Crystal, Symmetry, Case, Functional, "Largest atomic moment, m_max [μB]", min. on-site moment μ_min (negative if antiparallel to μ_max) [μB], net magnetic moment per 10-atom cell (sum of atomic moments) [μB]
cobalt (Co), "P63/mmc, #194", "isolated 1.06 nm thick (10-10) slab, 10 atomic layers, both faces Co-terminated and cut 0.71 Å above the next layer", DFT-PBEsol, 1.77, 1.58, 16.40